| Compound | Symmetry | Method | Unscreened plasma frequency [eV] | vF,rms [×10⁵ m/s] | Product of electrical resistivity ρ and carrier mean free path λ [×10⁻¹⁶ Ω m²] | Lowest plasma frequency ωp [eV] | Largest intraband plasma frequency [eV] | ρλ product along the best axis [×10⁻¹⁶ Ω m²] |
|---|---|---|---|---|---|---|---|---|
| BaMg₁₁Al | C2/m | r2SCAN | 4.01 | 6.11 | 20.1 | 3.37 | 4.84 | 14.5 |